Within r2SCAN + T-matrix and Boltzmann transport, H_O in indium gallium zinc oxide (R3m) (1 × 10²⁰ cm⁻³ defects of charge +1 on oxygen sites surrounded by 1 Ga and 3 Zn, ordered structural model, phonon scattering by carriers ignored) (remark: this method missed its lab check on dopants that give free carriers; the real, disordered material conducts heat much less well) is found to have a mean rate of pure mass-difference scattering of phonons by defects at 1.5 THz of 0.023 ns⁻¹.